{"formula": "ordered Mg0.5Zn0.5S", "sg": "Pna2_1, No. 33", "xc": "r²SCAN+rVV10", "bulk modulus B [GPa]": 70}
{"formula": "Cu2InTe3 (copper indium telluride)", "sg": "Cc, No. 9", "xc": "r²SCAN+rVV10", "average volume per atom [Å³/atom]": 28}